Simulation summary

compound  space group  theory  inverse range of the screening [Å⁻¹]
MgSe  P63/mmc  a fit to the RPA's screening (on r2SCAN's bands)  1.16
monoclinic TaSbO$_{4}$  C2/c, monoclinic  a fit to the RPA's screening (on r2SCAN's bands)  1.34
Ge2P2Se6  R-3  a fit to the RPA's screening (on r2SCAN's bands)  1.20
rhombohedral NaInS$_{2}$  R$\bar{3}$m, rhombohedral  a fit to the RPA's screening (on r2SCAN's bands)  1.24